First-principles data

LAK on r2SCAN geometries run on low-density a-InGaZnO4 model with ρ = 5.24 g·cm⁻³, O atom (bonded to 3 In; 3.95 Å from the defect) at an O vacancy holding one H (charge -1; as H on metal; the missing O was bonded to 2 In and 1 Ga; nearest metals In at 1.6 Å, In at 2.0 Å, In at 2.9 Å, In at 3.5 Å and Ga at 3.5 Å) (remark: such values missed their lab check; a learned potential made the glass; metals trap two of the electrons, and in HSE06 such forms are almost never as stable as charge +1) finished: ¹⁷O quadrupolar coupling constant C_Q = 3.27 MHz
harmonic transition-state theory on optB88-vdW//rev-vdW-DF2 run on dissociation of adsorbed CH3CO into adsorbed CH3C and O on Ru(0001) (remark: the same calculation in rev-vdW-DF2 missed its lab check on barriers) finished: log10 k_f(200 °C) in s⁻¹ = 3.6, log10 k_f(300 °C) in s⁻¹ = 5.1, log10 k_f(400 °C) in s⁻¹ = 6.1, common logarithm of the rate constant of the back reaction in s⁻¹ per site, at 300 °C and unit coverages = -4.9
transition-state theory on r2SCAN+rVV10 run on methylated amorphous SiO2 as a model for SiOCH, with 2.8 Si–CH3 nm⁻² and 1.4 OH nm⁻², reaction O-H* + Ru(EtCp)(dmpd) → O-Ru(EtCp)* + Hdmpd (Ru(EtCp)(dmpd) = (2,4-dimethylpentadienyl)(ethylcyclopentadienyl)ruthenium), 1.45 nm² slab cell, gas phase at 10 Pa (remark: not checked against measurements; one patch of a glass that a learned potential made; the slab may have a lower form) finished: E_a for desorption of the gaseous product (Arrhenius, 250 °C) = 1.75 eV, log10 of the pre-exponential of the product desorption step in s⁻¹ at 250 °C = 19.7, common logarithm of k_des in s⁻¹ for the volatile product at 250 °C = 2.9
r2SCAN run on HfO2 (Pca21, no. 29), complex formed by a H interstitial and O-site N (H(i)–N(O)), charge 0, at a 3-fold site of O, C1 symmetry, local vibrational mode: the 3rd highest of 3, a bend or wag of H across its bond to N (remark: may lie within the host's longitudinal optical band) finished: harmonic wavenumber = 824 1/cm, harmonic frequency ω with nitrogen-15 substituted for the defect's nitrogen-14 atom = 822 1/cm